Computed values

With LAK ΔSCF on r2SCAN geometries, we obtain for an O atom (neighbours Ga at 2.02 Å (which has 5 O), In at 2.06 Å (5 O), In at 2.12 Å (5 O), Zn at 2.40 Å (5 O); 2.55 Å from the defect) at an O vacancy holding two H (charge 0; as two H on metals; the missing O was bonded to 1 In, 1 Ga and 1 Zn; nearest metals Ga at 1.8 Å, Zn at 2.2 Å, In at 2.3 Å, Zn at 2.8 Å and Ga at 3.6 Å) in amorphous form of InGaZnO$_{4}$ (remark: not checked against measurements; a learned potential made the glass; includes a lasting rearrangement of the glass) an O 1s XPS binding energy shift vs. the mean over O atoms in the defect-free film of -0.57 eV.